First-principles data

Ni₂As(111) slab (Fm3̄m, no. 225), film thickness 15.6 Å
functional: LDA
electronic density of states near the Fermi level (within about 0.2 eV): 0.822 states/eV per atom

Au₂ZrMg₃(110) slab (Pmc2₁, no. 26), film thickness 4.0 Å
functional: HISS
computed bandgap energy: 0.00 eV